Crystal & System & Theory & Mean separation of the defect's nitrogen atom from 2 neighbouring nitrogen atoms [Å] \\
\hline
hexagonal boron nitride & nitrogen antisite on the boron site neighboring substitutional aluminum on the boron site, at the measured lattice, charge +2, C1 symmetry & RPBE & 1.331 \\